{"formula": "Ruddlesden-Popper Sr3Ti2O7", "case": "stress-free, space group I4/mmm, the ideal Ruddlesden-Popper cell's axes a ≤ b, single domain at 0 K and fixed strain", "xc": "DFT (LDA)", "remark": "the same calculation in r2SCAN+rVV10 missed its lab check", "static permittivity along a": 121, "static permittivity along b": 121, "static permittivity along c": 26.9}
{"formula": "CdSnO3 perovskite", "case": "stress-free Pnma structure, pseudocubic axes a ≤ b ≤ c, single domain, 0 K, constant strain", "xc": "DFT-PBEsol", "remark": "a very soft mode makes the permittivity uncertain along one axis; the gap is narrow, which makes responses unsure", "static permittivity along a": 16.5, "static permittivity along b": 16.5, "static permittivity along c": 108}
{"formula": "perovskite NdGaO3", "case": "stress-free, space group Pnma, pseudocubic axes a ≤ b ≤ c, single domain at 0 K and fixed strain", "xc": "DFT-PBEsol", "static permittivity along a": 20.0, "static permittivity along b": 20.9, "static permittivity along c": 20.9}
{"formula": "LaAlO3 perovskite", "case": "(001) film at +3% biaxial strain, space group Imma, pseudocubic axes a ≤ b, single domain at 0 K and fixed strain", "xc": "r2SCAN+rVV10 with its own Born charges and ε∞", "remark": "not checked against measurements", "static permittivity along a": 35.4, "static permittivity along b": 35.4, "static permittivity along c": 23.0}
{"formula": "CaHfO3 perovskite", "case": "stress-free Pnma structure, pseudocubic axes a ≤ b ≤ c, single domain, 0 K, constant strain", "xc": "r2SCAN+rVV10 with its own Born charges and ε∞", "static permittivity along a": 33.7, "static permittivity along b": 22.6, "static permittivity along c": 22.6}
{"formula": "TiO2 anatase", "case": "(001) film, -2% epitaxial strain, I41/amd phase, ideal anatase axes, a ≤ b, monodomain, at constant strain and T = 0 K", "xc": "r2SCAN+rVV10 with its own Born charges and ε∞", "remark": "this method missed its lab check", "static permittivity along a": 38.2, "static permittivity along b": 38.2, "static permittivity along c": 26.2}
{"formula": "indium- and tungsten-doped TiO2 anatase (2 In and 1 W in place of titanium in 8 formula units)", "case": "lowest-energy configuration in the search, zero-stress geometry, symmetry P1, a ≤ b along the parent anatase axes, single-domain crystal at constant strain, 0 K", "xc": "r2SCAN+rVV10 with its own Born charges and ε∞", "remark": "this method missed its lab check; the cell is polar, so this may be a frozen ferroelectric's response", "static permittivity along a": 40.5, "static permittivity along b": 78.0, "static permittivity along c": 19.9}
{"formula": "anatase TiO2 with 2 Al for Ti and 2 Cl for O in 8 formula units", "case": "lowest arrangement found, stress-free, space group P-1, the ideal anatase cell's axes a ≤ b, single domain at 0 K and fixed strain", "xc": "r2SCAN+rVV10 with its own Born charges and ε∞", "remark": "this method missed its lab check", "static permittivity along a": 19.8, "static permittivity along b": 22.2, "static permittivity along c": 9.61}
{"formula": "rutile-structured TiO2", "case": "(110) film strained 25% of the way to the lattice of RhO2, space group Ima2, the ideal rutile cell's axes a ≤ b, single domain at 0 K and fixed strain", "xc": "r2SCAN+rVV10 with its own Born charges and ε∞", "remark": "this method missed its lab check; its symmetry isn't settled; undoped rutile TiO2 comes out much too soft", "static permittivity along a": 315, "static permittivity along b": 315, "static permittivity along c": 800}
{"formula": "rutile-phase TiO2 with 1 substitutional Sn on the Ti sublattice per 8-formula-unit supercell", "case": "(001) film at -2% biaxial strain, space group Immm, the ideal rutile cell's axes a ≤ b, single domain at 0 K and fixed strain", "xc": "r2SCAN+rVV10 with its own Born charges and ε∞", "remark": "this method missed its lab check; functionals disagree over twofold along one direction; functionals give different space groups; undoped rutile TiO2 comes out much too soft", "static permittivity along a": 445, "static permittivity along b": 445, "static permittivity along c": 208}
{"formula": "CdTiO3 perovskite", "case": "stress-free, space group Pna21, pseudocubic axes a ≤ b ≤ c, single domain at 0 K and fixed strain", "xc": "r2SCAN+rVV10 with PBEsol's Born charges and ε∞", "remark": "this method missed its lab check; the cell is polar, so this may be a frozen ferroelectric's response", "static permittivity along a": 194, "static permittivity along b": 194, "static permittivity along c": 112}
{"formula": "LaInO3 perovskite", "case": "stress-free Pnma structure, pseudocubic axes a ≤ b ≤ c, single domain, 0 K, constant strain", "xc": "r2SCAN+rVV10 with PBEsol's Born charges and ε∞", "static permittivity along a": 27.2, "static permittivity along b": 23.1, "static permittivity along c": 23.1}